Calculated properties

compound & symmetry & functional & result \\
\hline
Cu$_{3}$PS$_{4}$ & I-42m, no. 121 & r2SCAN & u$_{rms}$ of Cu along c at 298 K 0.116 Å; √⟨u_⊥c²⟩ of Cu at 298 K 0.120 Å; u$_{rms}$ of P along c at 298 K 0.079 Å; √⟨u_⊥c²⟩ of P at 298 K 0.080 Å; u$_{rms}$ of S along c at 298 K 0.091 Å; √⟨u_⊥c²⟩ of S at 298 K 0.090 Å \\
BaYAgTe$_{2}$S & Cmcm, no. 63 & r²SCAN+rVV10 & square root of the a-axis mean-square displacement of Ag at 298 K 0.134 Å; square root of the b-axis mean-square displacement of Ag at 298 K 0.125 Å; u$_{rms}$ of Ag along c at 298 K 0.120 Å; square root of the a-axis mean-square displacement of Ba at 298 K 0.101 Å; square root of the b-axis mean-square displacement of Ba at 298 K 0.109 Å; u$_{rms}$ of Ba along c at 298 K 0.104 Å \\
Sr$_{3}$Ga$_{2}$N$_{4}$ & Pnna, no. 52 & r2SCAN & square root of the a-axis mean-square displacement of N at 298 K 0.094 Å; square root of the b-axis mean-square displacement of N at 298 K 0.081 Å; u$_{rms}$ of N along c at 298 K 0.098 Å \\
SnB$_{4}$O$_{7}$ & Pmn2$_{1}$, no. 31 & r2SCAN & square root of the a-axis mean-square displacement of Sn at 298 K 0.078 Å; square root of the b-axis mean-square displacement of Sn at 298 K 0.103 Å; u$_{rms}$ of Sn along c at 298 K 0.080 Å; square root of the a-axis mean-square displacement of B at 298 K 0.059 Å; square root of the b-axis mean-square displacement of B at 298 K 0.060 Å; u$_{rms}$ of B along c at 298 K 0.059 Å \\
Ca$_{4}$Se$_{3}$S & P2/c, no. 13 & r²SCAN+rVV10 & square root of the a-axis mean-square displacement of Ca at 298 K 0.093 Å; square root of the b-axis mean-square displacement of Ca at 298 K 0.093 Å; u$_{rms}$ of Ca along c at 298 K 0.093 Å; square root of the a-axis mean-square displacement of Se at 298 K 0.088 Å; square root of the b-axis mean-square displacement of Se at 298 K 0.087 Å; u$_{rms}$ of Se along c at 298 K 0.088 Å \\
Cs$_{2}$KMnF$_{6}$ & I4/mmm, no. 139 & r²SCAN+U & u$_{rms}$ of Cs along c at 298 K 0.134 Å; √⟨u_⊥c²⟩ of Cs at 298 K 0.134 Å; u$_{rms}$ of K along c at 298 K 0.111 Å; √⟨u_⊥c²⟩ of K at 298 K 0.112 Å; u$_{rms}$ of Mn along c at 298 K 0.097 Å; √⟨u_⊥c²⟩ of Mn at 298 K 0.094 Å \\
Zn$_{2}$TaN$_{3}$ & Cmc2$_{1}$, no. 36 & r2SCAN & square root of the a-axis mean-square displacement of Zn at 298 K 0.082 Å; square root of the b-axis mean-square displacement of Zn at 298 K 0.079 Å; u$_{rms}$ of Zn along c at 298 K 0.084 Å; square root of the a-axis mean-square displacement of Ta at 298 K 0.061 Å; square root of the b-axis mean-square displacement of Ta at 298 K 0.059 Å; u$_{rms}$ of Ta along c at 298 K 0.066 Å \\
Y2NiRuO6 & P21/c & r²SCAN+U & square root of the a-axis mean-square displacement of Y at 298 K 0.071 Å; square root of the b-axis mean-square displacement of Y at 298 K 0.062 Å; u$_{rms}$ of Y along c at 298 K 0.071 Å; square root of the a-axis mean-square displacement of Ni at 298 K 0.066 Å; square root of the b-axis mean-square displacement of Ni at 298 K 0.065 Å; u$_{rms}$ of Ni along c at 298 K 0.062 Å \\